DFT results

crystal  symmetry  case  method  remark  result
ordered Sn0.5Si6.5C  P-42m, No. 111  -  MACE-MPA-0 (machine-learned potential)  -  heat of formation 0.22 eV/atom
HgAgRbS2  I-4m2, No. 119  -  DFT-r2SCAN  doubtful  harmonic mean of the directional hole effective masses 1.885 mₑ
V2Ti2Si2C  Cm, No. 8  at 12 GPa  SCAN  -  near-Fermi-level density of states (DOS, window half-width ≈ 0.2 eV) 0.580 states/eV per atom
VLaS4  I41/a, No. 88  -  DFT-r2SCAN  -  B0 64 GPa
Zr3Ba4Se10  I4/mmm, No. 139  -  DFT-PBEsol  -  heat of formation -1.68 eV/atom
Al4CuNb5  P4/mmm, No. 123  -  DFT-r2SCAN  -  lattice parameter a 2.809 Å; lattice constant c 20.62 Å; theoretical density 6.490 g/cc; mean nearest-neighbour distance 2.794 Å; shortest Cu nearest-neighbour distance 2.759 Å; longest Cu–X distance (X = first-shell neighbor) 2.809 Å
Ca3Hg  Cmcm  -  DFT-r2SCAN  -  theoretical density 3.765 g/cc; mean nearest-neighbour distance 3.168 Å; lattice parameter a 4.120 Å; lattice parameter b 13.47 Å; lattice constant c 10.20 Å; average of the 8 shortest interatomic distances from the Hg site 3.248 Å
C5H8Se3  C2/c, No. 15  -  HSE06+D3  -  calculated smallest direct gap 2.733 eV; harmonic mean of the directional hole effective masses 2.310 mₑ